polar orthorhombic hafnium(IV) oxide (space group Pca2_1, orthorhombic), +3% biaxial strain in the (001) plane / LDA / energy relative to the unstrained cell: 28.18 meV/atom / mean in-plane stress, positive in tension: 13.40 GPa
ordered KCl0.5Br0.5 (space group R-3m, rhombohedral), +1.5% uniaxial strain along [11-20] / PBE / energy relative to the unstrained cell: 0.216 meV/atom / uniaxial stress, positive in tension: 0.266 GPa
ordered Sn0.25Si0.75 (space group R3m, rhombohedral), +1.5% biaxial strain in the (0001) plane, other dimensions held / PBEsol / energy relative to the unstrained cell: 5.383 meV/atom / mean in-plane stress, positive in tension: 2.410 GPa
MnPTe3, 2D form, +1.5% biaxial strain in its plane / LDA (remark: doubtful) / energy relative to the unstrained cell: 3.699 meV/atom
Cd2SSe (space group P-4m2), +3% biaxial strain in the (001) plane / PBEsol / energy relative to the unstrained cell: 6.025 meV/atom / mean in-plane stress, positive in tension: 1.248 GPa
ordered FeS0.5Te0.5, 2D form, +4.8% uniaxial strain in its plane, at right angles to a shortest lattice vector / MACE-MPA-0 (machine-learned potential) / energy relative to the unstrained cell: 8.019 meV/atom / uniaxial stress, positive in tension: 1.567 N/m
In2Ga2AlP5 (space group Cm, monoclinic), +2% biaxial strain in the (010) plane, other dimensions held / GFN1-xTB (tight binding) / energy relative to the unstrained cell: 9.368 meV/atom / mean in-plane stress, positive in tension: 3.067 GPa
MgGaAlO4 (space group Imma, orthorhombic), -2% biaxial strain in the (001) plane / PET-OMAD-S (machine-learned potential) / energy relative to the unstrained cell: 5.611 meV/atom / mean in-plane stress, positive in tension: -4.644 GPa
Y6ScInN8 (space group R-3m, rhombohedral), -3% biaxial strain in the (10-10) plane, other dimensions held / PET-OMat-S (machine-learned potential) / energy relative to the unstrained cell: 33.14 meV/atom / mean in-plane stress, positive in tension: -13.43 GPa
Sr3AlAs3 (space group Cmce, orthorhombic), -4.5% uniaxial strain along [100] / PET-OMAD-S (machine-learned potential) / energy relative to the unstrained cell: 14.15 meV/atom / uniaxial stress, positive in tension: -3.800 GPa
GeSi5 (space group P3m1, trigonal), -2% uniaxial strain along [0001] / Tersoff (force field) / energy relative to the unstrained cell: 4.308 meV/atom / uniaxial stress, positive in tension: -3.366 GPa
ordered Ga1.5Al0.5O3 (space group Cm, monoclinic), +0.8% biaxial strain in the (001) plane / PBEsol / energy relative to the unstrained cell: 1.264 meV/atom / mean in-plane stress, positive in tension: 2.759 GPa
ordered Na0.5Li0.5C (space group C2/c, monoclinic), +1.5% biaxial strain in the (001) plane, other dimensions held / PBE / energy relative to the unstrained cell: 1.411 meV/atom / mean in-plane stress, positive in tension: 1.174 GPa
MgScAlO4 (space group R3m, rhombohedral), +0.8% uniaxial strain along [11-20] / PBE / energy relative to the unstrained cell: 0.372 meV/atom / uniaxial stress, positive in tension: 1.440 GPa
ordered Mg0.5Zn0.5O (space group R3m, rhombohedral), -1.5% biaxial strain in the (10-10) plane / PBEsol / energy relative to the unstrained cell: 3.287 meV/atom / mean in-plane stress, positive in tension: -2.834 GPa
Li3Sb (space group Fm-3m), +2.4% biaxial strain in the (111) plane / MACE-MPA-0 (machine-learned potential) / energy relative to the unstrained cell: 6.055 meV/atom / mean in-plane stress, positive in tension: 2.183 GPa
NbW2MoSe8 (space group Pmm2, orthorhombic), -1.5% biaxial strain in the (010) plane / PBE+D3(BJ) / energy relative to the unstrained cell: 6.633 meV/atom / mean in-plane stress, positive in tension: -3.511 GPa
BST 50/50 (space group Fm-3m, cubic), +2.4% biaxial strain in the (110) plane / CHGNet 0.3.0 (machine-learned potential) / energy relative to the unstrained cell: 13.04 meV/atom / mean in-plane stress, positive in tension: 6.706 GPa
YSc2In2N5 (space group Immm, orthorhombic), +1% biaxial strain in the (100) plane / MACE-MPA-0 (machine-learned potential) / energy relative to the unstrained cell: 2.838 meV/atom / mean in-plane stress, positive in tension: 3.511 GPa
Li2SrTaNbO7 (space group I4mm, tetragonal), -3% uniaxial strain along [001], other dimensions held / PBEsol / energy relative to the unstrained cell: 3.768 meV/atom / uniaxial stress, positive in tension: -2.953 GPa
Ta3VO10 (space group Pm, monoclinic), +1% biaxial strain in the (001) plane / SevenNet-0 (machine-learned potential) / energy relative to the unstrained cell: 3.202 meV/atom / mean in-plane stress, positive in tension: 2.562 GPa
zinc-blende Si0.5Sn0.5, +2% uniaxial strain along [111] / PBE / energy relative to the unstrained cell: 3.696 meV/atom / uniaxial stress, positive in tension: 2.118 GPa
TiSn3S4Se4 (space group C2/m), +1.2% uniaxial strain along [001] / r2SCAN / energy relative to the unstrained cell: 0.803 meV/atom / uniaxial stress, positive in tension: 0.932 GPa
zinc-blende gallium monoarsenide, +0.75% biaxial strain in the (001) plane / RPBE / energy relative to the unstrained cell: 0.822 meV/atom / mean in-plane stress, positive in tension: 0.705 GPa
LuSi2NbO8 (space group I-4m2), -1.5% biaxial strain in the (001) plane / SevenNet-l3i5+D3(BJ) (machine-learned potential) / energy relative to the unstrained cell: 6.351 meV/atom / mean in-plane stress, positive in tension: -6.365 GPa
B2 TiRu, -2.4% biaxial strain in the (001) plane / PET-OMAD-S (machine-learned potential) / energy relative to the unstrained cell: 23.19 meV/atom / mean in-plane stress, positive in tension: -11.24 GPa
skutterudite iridium triantimonide, -1.6% uniaxial strain along [111] / PBEsol / energy relative to the unstrained cell: 2.856 meV/atom / uniaxial stress, positive in tension: -2.277 GPa
In6Se5S, sheet, +1.2% biaxial strain in its plane / LDA / energy relative to the unstrained cell: 2.283 meV/atom / mean in-plane stress, positive in tension: 0.866 N/m
MgFeClBr3, 2D form, +4% uniaxial strain in its plane, at right angles to a shortest lattice vector, other dimensions held / PET-OMat-S (machine-learned potential) / energy relative to the unstrained cell: 6.409 meV/atom / uniaxial stress, positive in tension: 1.184 N/m
In2Sb2Se3Te3 (space group Imm2, orthorhombic), -1% uniaxial strain along [001] / PET-MAD-S 1.6 (machine-learned potential) / energy relative to the unstrained cell: 0.323 meV/atom / uniaxial stress, positive in tension: -0.375 GPa
TiF2Br2 (space group Cmmm, orthorhombic), -2% biaxial strain in the (010) plane / LDA / energy relative to the unstrained cell: 11.06 meV/atom / mean in-plane stress, positive in tension: -4.093 GPa
NbMo3C2N2 (space group P3m1), +2.4% biaxial strain in the (0001) plane / PET-MAD-S 1.6 (machine-learned potential) / energy relative to the unstrained cell: 18.59 meV/atom / mean in-plane stress, positive in tension: 11.53 GPa